{"compound": "wurtzite AlN", "space_group": "P63mc", "system": "Ir on Al's site, charge 0, spin 1, about C3v symmetry, nucleus: Al with 4 N at 1.89 to 1.90 Å, 5.4 Å from the atom with the most spin, mean of 3 alike", "method": "PBEsol on HSE06 geometries", "remark": "the isotropic part lacks core polarization", "²⁷Al Fermi contact coupling A_iso [MHz]": 0.68, "b(²⁷Al) = (A∥ − A_iso)/2 [MHz]": 0.12}